Computed values

crystal	space group	case	theory	remark	result
beta-Si3N4	P63/m	Ge on N's site, charge -1, on the N site with 3 Si at 1.73 to 1.74 Å, atom: N with 3 Si at 1.69 to 1.77 Å, 2.8 Å from the defect	r2SCAN ΔSCF	such values missed their lab check	core-level N 1s binding-energy shift (relative to the same site in the perfect crystal) -1.11 eV; core-level N 1s binding-energy shift (relative to the mean over N's sites in the perfect crystal) -1.01 eV; initial-state part of the N 1s shift (relative to the same site in the perfect crystal) -0.93 eV; final-state (screening) part of the N 1s shift (relative to the same site in the perfect crystal) -0.18 eV
dried amorphous SiO2 substrate with exposed, strained silicon sites and 1.4 × 10¹⁴ free OH groups per cm²	-	N atom (bonded to H and 2 C) of intact adsorbed pyrrole, adsorbed at an areal density of 0.69/nm²	HSE06 ΔSCF on r2SCAN+rVV10 geometries	not checked against measurements; one small patch, and a learned potential made the glass; the surface is metastable, as it has a lower form	core-level N 1s binding-energy shift (relative to N bonded to H and 2 C in gaseous pyrrole) 1.10 eV
Ru(0001)-(2×2) with 0.25 ML of O in hcp sites	-	N atom (bonded to H, C and N) of intact adsorbed benzotriazole, adsorbed at an areal density of 0.99/nm²	RPBE ΔSCF on r2SCAN+rVV10 geometries	not checked against measurements	core-level N 1s binding-energy shift (relative to N bonded to H, C and N in gaseous benzotriazole, after adding the adsorbate-free surface's work function) -1.28 eV
clean GaN(10-10)	-	N atom (bonded to 2 H and C, and to Ga of the surface; donating an H bond to N) of intact adsorbed aniline, adsorbed at an areal density of 1.01/nm²	PBEsol ΔSCF on r2SCAN+rVV10 geometries	not checked against measurements	core-level N 1s binding-energy shift (relative to N bonded to 2 H and C in gaseous aniline) 0.42 eV
SiO2 on Si3N4	-	N atom (bonded to 3 Si at 1.72 to 1.91 Å; 1.9 Å from the defect's centre; 5.0 Å into the amorphous Si3N4 from the interface) at a Si dangling bond (backed by three N) (charge -1; 6.9 Å into the amorphous Si3N4 from the interface) in a stack	r2SCAN ΔSCF on HSE06 geometries	atoms' shifts narrowly missed their lab check; one small model of the interface	core-level N 1s binding-energy shift (relative to the same atom without the defect) -1.42 eV
bare α-Al2O3(0001)	-	N atom (bonded to 2 C and Si, and to Al of the surface) of intact adsorbed SiH3(NiPr2), coverage 0.73 per nm²	r2SCAN ΔSCF on r2SCAN+rVV10 geometries	not checked against measurements; at best metastable, as a reacted form is lower	core-level N 1s binding-energy shift (relative to N bonded to 2 C and Si in gaseous SiH3(NiPr2)) 0.96 eV; initial-state part of the N 1s shift (relative to N bonded to 2 C and Si in gaseous SiH3(NiPr2)) 2.05 eV; final-state (screening) part of the N 1s shift (relative to N bonded to 2 C and Si in gaseous SiH3(NiPr2)) -1.09 eV
InGaZnO4	P2/m	Sn_{Ga}–N_{O}, Ga and Zn ordered in rows, charge 0, on the O site with 2 Ga at 1.88 to 2.15 Å and 2 Zn at 1.97 Å, atom: N with 1 Ga at 1.88 Å, 2 Zn at 1.95 to 1.96 Å and 1 Sn at 2.06 Å, part of the defect	r2SCAN ΔSCF	such values missed their lab check	core-level N 1s binding-energy shift (relative to N on O's site at charge -1) 0.76 eV; initial-state part of the N 1s shift (relative to N on O's site at charge -1) 0.80 eV; final-state (screening) part of the N 1s shift (relative to N on O's site at charge -1) -0.04 eV
clean Rh(111)	-	N atom (in C8H24N4Ta; bonded to 2 C and Ta; N-C 1.44 to 1.46 Å, N-Ta 2.04 Å) of reacted Ta(NMe2)5 (split into C8H24N4Ta (on Rh) and C2H6N (on Rh)), adsorbed at an areal density of 1.01/nm²	PBEsol ΔSCF on r2SCAN+rVV10 geometries	not checked against measurements; other products may be lower	core-level N 1s binding-energy shift (relative to N bonded to 2 C and Ta in gaseous Ta(NMe2)5, the mean over its unlike such atoms, after adding the adsorbate-free surface's work function) 0.34 eV
amorphous HfO2 with 6.7 OH per nm²	-	N atom (bonded to 2 C and Hf; accepting an H bond from O) of intact adsorbed Hf(NMe2)4, coverage 0.84 per nm²	HSE06 ΔSCF on r2SCAN+rVV10 geometries	not checked against measurements; one small patch, and a learned potential made the glass; at best metastable, as a reacted form is lower; a bond of the surface opens	core-level N 1s binding-energy shift (relative to N bonded to 2 C and Hf in gaseous Hf(NMe2)4) -0.24 eV
wurtzite AlN	P63mc	Ag on Al's site, charge -2, atom: N with 3 Al at 1.80 to 1.81 Å and 1 Ag at 2.24 Å, 2.2 Å from the defect	r2SCAN ΔSCF	such values missed their lab check	core-level N 1s binding-energy shift (relative to the perfect crystal) -2.06 eV; initial-state part of the N 1s shift (relative to the perfect crystal) -1.86 eV; final-state (screening) part of the N 1s shift (relative to the perfect crystal) -0.20 eV
Si3N4 on the polar faces of Al0.25Ga0.75N	-	N atom (bonded to 3 Si at 1.76 to 1.82 Å; 3.3 Å from the defect's centre; 1.5 Å into the amorphous Si3N4 from the interface at the N face (000-1) of Al0.25Ga0.75N) at an N vacancy (charge +1; 1.4 Å into the amorphous Si3N4 from the interface at the N face (000-1) of Al0.25Ga0.75N) in a stack	PBEsol ΔSCF on HSE06 geometries	atoms' shifts narrowly missed their lab check; one small model of the interface; atoms move off their sites	core-level N 1s binding-energy shift (relative to the same atom without the defect) 0.12 eV; initial-state part of the N 1s shift (relative to the same atom without the defect) 0.12 eV; final-state (screening) part of the N 1s shift (relative to the same atom without the defect) 0.00 eV
clean TiN(100)	-	N atom (bonded to H, C and N; donating an H bond to N) of intact adsorbed 1,2,4-triazole, adsorbed at an areal density of 0.86/nm²	RPBE ΔSCF on r2SCAN+rVV10 geometries	not checked against measurements	core-level N 1s binding-energy shift (relative to N bonded to H, C and N in gaseous triazole, after adding the adsorbate-free surface's work function) -3.22 eV